Calculated properties

crystal & symmetry & functional & specific surface energy [J/m^2] \\
\hline
orthorhombic Ag$_{3}$SeF$_{2}$(103) surface & Immm, #71 & r²SCAN+rVV10 & 0.6 \\